DFT results

Crystal & Symmetry & Case & Theory & Remark & Energy of substitution [eV] \\
\hline
Heusler MnCo$_{2}$Si & - & Co-site Li, substituted fraction x = 1/16 & PBEsol & - & 0.78 \\
In$_{2}$Ga$_{5}$P$_{6}$As & No. 1 & In-site Pb (next to 2 As and 2 P), substituted fraction x = 1/4 & r2SCAN & - & 1.79 \\
RuRhAl2 & Fm-3m & Ir substituting for Rh, 1 in 8 & HSE06 & - & 0.28 \\
BiGaTeO$_{6}$ & No. 149 & Ga-site Zn, substituted fraction x = 1/6 & LDA & doubtful: it includes the strain energy of another functional's geometry & 2.73 \\
Nb$_{3}$In & No. 223 & Nb-site W, substituted fraction x = 1/24 & PBEsol & - & 0.55 \\
Bi$_{3}$Se$_{4}$ & No. 166 & Se-site S (6-fold site), substituted fraction x = 1/16 & r2SCAN+D3(BJ) & - & -0.08 \\
Fe$_{3}$Co$_{5}$ & No. 99 & Co-site Ga (site 1 of 5), substituted fraction x = 1/20 & r2SCAN & - & 0.17 \\
Bi$_{10}$Se$_{3}$ & No. 166 & Se-site Cl (3-fold site), substituted fraction x = 1/12 & r2SCAN+D3(BJ) & - & -0.16 \\